Computed values

| formula | case | method | max. C-F bond length (adsorbate) [Å] |
|---|---|---|---|
| SiOC(CF3)(CHC(CF3)(O)) adsorbed on Rh(211) | - | rev-vdW-DF2 | 1.36 |
| Ir(hfac)(CO)2 adsorbed on Ir(111) | hfac: hexafluoroacetylacetonate | rev-vdW-DF2 | 1.36 |
| Cu(hfac)(vtms) adsorbed on Cu(111) | hfac: hexafluoroacetylacetonate, vtms: vinyltrimethylsilane, SiC5H12 | rev-vdW-DF2 | 1.36 |
| RuO(hexafluoroacetylacetonato) on the (0001) surface of ruthenium | hfac: hexafluoroacetylacetonate | rev-vdW-DF2 | 1.38 |